{"formula": "Cu1 Ir1 Mg4", "sg": "P4/mmm", "xc": "PET-OMAD-S (machine-learned potential)", "remark": "without LO-TO splitting", "highest zone-center phonon [cm-1]": 279}
{"formula": "F6 Ir1 Na1 Tl2", "sg": "Fm-3m", "xc": "DFT-PBEsol", "remark": "without LO-TO splitting", "highest zone-center phonon [cm-1]": 557}
{"formula": "Al5 Ir1", "sg": "Pmmm", "case": "biaxially strained by +1.6% in the (010) plane", "xc": "PET-OMAD-S (machine-learned potential)", "remark": "without LO-TO splitting", "highest zone-center phonon [cm-1]": 387}
{"formula": "wolframite-type magnesium molybdate", "case": "at a pressure of 6 GPa", "xc": "DFT-r2SCAN", "remark": "without LO-TO splitting", "highest zone-center phonon [cm-1]": 927}
{"formula": "Ba2Ni2SnSbGe4", "sg": "Amm2", "xc": "DFT-PBEsol", "remark": "without LO-TO splitting", "highest zone-center phonon [cm-1]": 208}
{"formula": "C2 Hf1 N1 Ti2", "sg": "P3m1", "xc": "DFT-PBEsol", "remark": "without LO-TO splitting", "highest zone-center phonon [cm-1]": 683}
{"formula": "Hf1 Ni1 Rh2", "sg": "P4/mmm", "xc": "DFT-HSE06", "remark": "without LO-TO splitting", "highest zone-center phonon [cm-1]": 236}
{"formula": "Ag1 Ta3", "sg": "Pm-3n", "xc": "HSE12", "remark": "without LO-TO splitting", "highest zone-center phonon [cm-1]": 250}